Computed values

Q: What does r²SCAN give for CaSc2O (R-3m, no. 166)?
A: The calculated density is 3.01 g/cm³, the energy above the lowest-energy combination of other phases is 223 meV per atom, the cohesive energy of the solid is 4.64 eV per atom and the Fermi-level density of states is 0.36 per eV per atom.